Computed values

Compound	System	Method	Remark	Result
GaN(0001) with three Cl for every four top Ga atoms and adsorbed WF6	coverage 0.95 per nm², intact	r2SCAN+rVV10	the slab has an unscreened polarization field	Q_Bader(adsorbate), net -0.02 e; VL shift upon adsorption -0.03 eV
EtSH adsorbed on α-cristobalite SiO2(101) with 4.9 Si-H per nm²	coverage 0.61 per nm², intact	r2SCAN+rVV10	-	Q_Bader(adsorbate), net 0.01 e; VL shift upon adsorption -0.02 eV
CCHCH2CHCCH2CH2CO on Pt(111)	-	rev-vdW-DF2	-	adsorbate net charge from Bader charge analysis -0.18 e; adsorption-induced work function shift Δφ for a surface area of 1.29 nm² per adsorbate -1.09 eV; top harmonic vibrational frequency of the adsorbed species 3025 1/cm
SiH4(ads) on Rh(211) with an initial acetylacetonate coverage of 1.7 per nm²	1.78 nm² cell, acac: acetylacetonate	rev-vdW-DF2	an adsorbed state may be short-lived; only a state on top of the layer, and a chemisorbed one may have been missed; it may split as it lands	adsorbate net charge from Bader charge analysis 0.01 e; ΔWF on adsorption 0.13 eV; top harmonic vibrational frequency of the adsorbed species 2217 1/cm
CH3CH2I(ads) on CO-precovered Mo(110) with a CO areal density of 10.7 × 10^14 cm⁻²	1.12 nm² cell	rev-vdW-DF2	-	adsorbate net charge from Bader charge analysis 0.28 e; ΔWF on adsorption -1.01 eV; top harmonic vibrational frequency of the adsorbed species 3126 1/cm
NiCl adsorbed on the mixed aluminum/nickel-terminated (110) face of NiAl already covered with 12.8 hydrogen atoms per square nanometer	0.94 nm² cell	rev-vdW-DF2	-	adsorbate net charge from Bader charge analysis -0.63 e; ΔWF on adsorption 0.23 eV; top harmonic vibrational frequency of the adsorbed species 332 1/cm
Ni(CH2CHCH2)2/NiSi(111) adsorption system (Ni/Si-terminated, 1.7 CH2CHCH2/nm² preadsorbed)	1.16 nm² cell	rev-vdW-DF2	the layer rearranges into a higher form than its reference, and a lower one may exist	adsorbate net charge from Bader charge analysis -2.10 e; ΔWF on adsorption -0.20 eV; top harmonic vibrational frequency of the adsorbed species 3102 1/cm
SiHCl2 adsorbed on Si-terminated Mo3Si(110) precovered with 5.9 I per nm²	1.35 nm² cell	rev-vdW-DF2	an adsorbed state may be short-lived	adsorbate net charge from Bader charge analysis -0.42 e; ΔWF on adsorption 0.29 eV; top harmonic vibrational frequency of the adsorbed species 2140 1/cm